Simulation summary

Task: estimate the rev-vdW-DF2//r2SCAN+rVV10 result for the reaction Cl(g) → Cl(surface) on clean Al(100) surface after uptake of 0.8 Cl atoms/nm² (1.27 nm² slab cell) (remark: r2SCAN+rVV10 missed its lab check).
Answer: average reaction energy from zero to this coverage -3.49 eV

Q: What does HSE06//r2SCAN+rVV10 give for the reaction O(surface) + 1/2 S2(g) → S(surface) + 1/2 O2(g) on initially bare monoclinic HfO2(-111), after replacing 3.1 O per nm² by S (1.31 nm² cell) (remark: not checked against measurements)?
A: The average reaction energy from zero to this coverage is 1.48 eV.